DFT results

Y adatom on W(100) by r2SCAN+rVV10 (remark: the program warned about an electronic state; the slab's magnetism may be an artefact) => nearest-neighbour distance to W at the preferred adsorption site 2.97 Å, vertical distance above the outermost atom of the clean surface, at the minimum-energy site 1.90 Å, atoms-in-molecules (AIM) charge at the lowest-energy site 1.18 e, magnitude of the adatom's Hirshfeld magnetic moment (spin only) at the lowest-energy site 0.11 Bohr magnetons